Calculated properties

[LAK] MgZn7O8 (Cm) (remark: doubtful: it includes the strain energy of another functional's geometry): E_form = -1.94 eV/atom
[r²SCAN] MgScS2 (R-3m): E_form = -1.84 eV/atom
[LDA] TiReS4 (titanium rhenium sulfide) (P-3m1, No. 164) (remark: doubtful: it includes the strain energy of another functional's geometry): E_form = -0.89 eV/atom
[mBEEF] Nb2Se5 (niobium selenide) (Pmmn, No. 59) (remark: doubtful: it includes the strain energy of another functional's geometry): E_form = -0.49 eV/atom
[r²SCAN+SOC] Ba6MgZn2In3 (Immm) (remark: doubtful: it includes the strain energy of another functional's geometry): E_form = -0.34 eV/atom
[LDA] CdGaPSe (R3m, No. 160) (remark: doubtful: it includes the strain energy of another functional's geometry): E_form = -0.40 eV/atom
[optPBE-vdW] C2As4O4Se3 (C2/c) (remark: doubtful: it includes the strain energy of another functional's geometry): E_form = -0.15 eV/atom
[SCAN] CdGeZn2O4 (P2/m, No. 10) (remark: doubtful: it includes the strain energy of another functional's geometry): E_form = -1.19 eV/atom
[PBEsol] Au8Ba2Bi3Sb (gold barium bismuth antimonide) (Pm, No. 6): E_form = -0.29 eV/atom
[AM05] Mn-Fe compound Mn5Fe (Cmmm, No. 65) (remark: doubtful: it includes the strain energy of another functional's geometry): E_form = 0.71 eV/atom
[TM] Pt4Ni3PdAu4In4 (I4mm, No. 107) (remark: doubtful: it includes the strain energy of another functional's geometry): E_form = -0.19 eV/atom
[PBEsol] Fe-Pt-Co compound Fe5Pt4Co (Pmmm, No. 47): E_form = -0.16 eV/atom